{"formula": "AlFe₈Ti₃", "sg": "#156", "case": "neutral Al-on-Fe antisite defect (site 2 of 4), cell size N_atoms = 36", "xc": "PBEsol", "remark": "doubtful", "density of states within about 0.4 eV of the Fermi level [states/eV per atom]": 1.097, "spin polarisation near the Fermi level [%]": -2.77, "net spin moment of the cell [μB]": 18.24, "largest spin moment on one atom [μB]": 1.230}
{"formula": "NbTa₁₅", "sg": "#65", "xc": "HSE06", "density of states within about 0.4 eV of the Fermi level [states/eV per atom]": 1.096}
{"formula": "Hf2Ti3N4", "sg": "P-3m1", "case": "O substituting for N (site 2 of 2), 1 in 16", "xc": "HSE12", "density of states within about 0.4 eV of the Fermi level [states/eV per atom]": 0.260}
{"formula": "Ca2In3", "sg": "Fdd2", "xc": "PBEsol", "density of states within about 0.4 eV of the Fermi level [states/eV per atom]": 0.490}
{"formula": "CGe₃Si₂", "sg": "#156", "xc": "PBEsol", "density of states within about 0.4 eV of the Fermi level [states/eV per atom]": 0.137}
{"formula": "Cu₃Ga₄IrSr₂", "sg": "#115", "case": "neutral Cu vacancy (4-fold site), cell size N_atoms = 30", "xc": "r2SCAN", "density of states within about 0.4 eV of the Fermi level [states/eV per atom]": 0.471}
{"formula": "Ni₃Se₄V", "sg": "#215", "case": "Mn replacing vanadium, 1 in every 4 substituted", "xc": "PBEsol", "density of states within about 0.4 eV of the Fermi level [states/eV per atom]": 0.810, "spin polarisation near the Fermi level [%]": -6.57, "net spin moment of the cell [μB]": 3.868, "largest spin moment on one atom [μB]": 0.845}
{"formula": "CGe₄Si₁₁", "sg": "#6", "case": "neutral Si vacancy (site 6 of 11), cell size N_atoms = 32", "xc": "optB86b-vdW", "density of states within about 0.4 eV of the Fermi level [states/eV per atom]": 0.148}
{"formula": "CaNiGa6", "sg": "P4/mmm", "xc": "HSE06", "density of states within about 0.4 eV of the Fermi level [states/eV per atom]": 0.232}
{"formula": "VNi", "sg": "Pnma", "case": "Nb substituting for V (10-fold site), 1 in 16", "xc": "HSE06", "density of states within about 0.4 eV of the Fermi level [states/eV per atom]": 0.578}
{"formula": "Al₄AuLa₂Pt₃", "sg": "#115", "case": "neutral Au vacancy, cell size N_atoms = 40", "xc": "HSE06", "density of states within about 0.4 eV of the Fermi level [states/eV per atom]": 0.561}
{"formula": "Fe₂Hf₃In", "sg": "#123", "case": "neutral Hf-on-Fe antisite defect, cell size N_atoms = 24", "xc": "PBEsol", "density of states within about 0.4 eV of the Fermi level [states/eV per atom]": 0.786}